Computed values

| Formula | Symmetry | Case | Functional | Remark | Energy of substitution [eV] |
|---|---|---|---|---|---|
| Zr<sub>7</sub>Te | Fm-3m, No. 225 | Br incorporated on the Te sublattice, substituted fraction x = 1/4 | PET-MAD-S 1.6 (machine-learned potential) | - | 2.0 |
| rubidium hexabromotellurate | I4/m, No. 87 | I incorporated on the Br sublattice (1-fold site), substituted fraction x = 1/24 | DFT-HSE06 | doubtful: it includes the strain energy of another functional's geometry | 0.4 |